First-principles data

We ran BEEF-vdW on Fe5MnCoNi5 in Cm and found that its average DOS within approximately ±0.4 eV of the Fermi level is 1.029 states/eV per atom, its spin polarization near the Fermi level is -30.82 % and its maximum site-projected spin moment is 2.901 μ_B.
When Ge replacing Ga (GeGa) in Ba<sub>2</sub>GaSn<sub>6</sub> in Fm-3m (site fraction 1/4) is calculated with SCAN+rVV10, the average DOS within approximately ±0.4 eV of the Fermi level is 0.484 states/eV per atom.
We ran hybrid DFT (HSE06) on C<sub>2</sub>Mo<sub>2</sub>NbTa in P3m1 and found that its average DOS within approximately ±0.4 eV of the Fermi level is 0.310 states/eV per atom.
We ran SCAN+rVV10 on Bi replacing Sn (BiSn) (next to 6 Pd and 3 Pt) in PdPtSn in P-62m (site fraction 1/9) and found that its average DOS within approximately ±0.4 eV of the Fermi level is 0.239 states/eV per atom.
We ran r²SCAN+rVV10 on substitutional Si (SiFe) in bcc Fe in Im-3m (site fraction 1/32) and found that its average DOS within approximately ±0.4 eV of the Fermi level is 0.699 states/eV per atom, its spin polarization near the Fermi level is -50.55 %, its net μ<sub>spin</sub> per cell is 79.77 μ_B and its maximum site-projected spin moment is 2.780 μ_B.
When L12 Ni<sub>3</sub>Si is calculated with DFT (r2SCAN), the average DOS within approximately ±0.4 eV of the Fermi level is 0.603 states/eV per atom.
We ran DFT (PBEsol) on Sc2HfZr3Zn6 in I4mm and found that its average DOS within approximately ±0.4 eV of the Fermi level is 0.733 states/eV per atom and its excess enthalpy over a mechanical mixture of P4/mmm ScZr<sub>2</sub>Zn<sub>3</sub> and P4/mmm ScHf<sub>2</sub>Zn<sub>3</sub> is -0.285 meV/atom.
We ran r²SCAN+rVV10 on Cu2GeS3 in Imm2 and found that its average DOS within approximately ±0.4 eV of the Fermi level is 0.108 states/eV per atom.
When FeMn<sub>2</sub>Si in I4/mmm is calculated with SOGGA (remark: doubtful), the average DOS within approximately ±0.4 eV of the Fermi level is 0.923 states/eV per atom, the spin polarization near the Fermi level is 73.86 % and the maximum site-projected spin moment is 2.367 μ_B.
When a neutral Ge-site vacancy (VGe) in GeSiTi<sub>4</sub> in P4/mcc (periodic cell with 24 atoms) is calculated with WC, the average DOS within approximately ±0.4 eV of the Fermi level is 0.823 states/eV per atom.
We ran MS-PBEl on a Sb$_{Bi}$ center (next to 3 Al and 1 Ga) in ordered Ga$_{0.5}$Al$_{0.5}$Bi in R3m, rhombohedral (1/14 substitution) (remark: doubtful: the k-mesh, or the interpolation on it, may be too coarse) and found that its average DOS within approximately ±0.4 eV of the Fermi level is 0.087 states/eV per atom.
When a neutral Mg-site vacancy (VMg) (next to 10 Ga and 2 Mg) in Ga<sub>13</sub>Mg<sub>3</sub> in Amm2 (periodic cell with 32 atoms) is calculated with r²SCAN+rVV10 (remark: doubtful), the average DOS within approximately ±0.4 eV of the Fermi level is 0.383 states/eV per atom.